DFT results

1. face-centered cubic Au: r²SCAN DOS within ~0.2 eV of EF 0.269 states/eV per atom, Fermi velocity averaged over the Fermi surface 14.26 10⁵ m/s, arithmetic mean of the Voigt and Reuss shear moduli 19.35 GPa, VRH-averaged elastic modulus E 55.73 GPa, elastic constant C11 170.1 GPa, elastic constant C12 146.9 GPa [measured: shear modulus 27 GPa (fcc), Young's modulus 78 GPa (293 K), C11 186 GPa (fcc, single crystal, 298 K), C12 157 GPa (fcc, single crystal, 298 K)]
2. RbAuC2N2 (R-3), +1.6% biaxial strain in the (0001) plane: revPBE calculated band gap Eg 3.79 eV
3. Cu3Sc2AlO6 (C2/m): LDA (remark: doubtful) electron band mass 1.02 m_e
4. ordered In0.625Sc0.375N (Cmm2): PBEsol maximum first-shell bond length around nitrogen 2.175 angstrom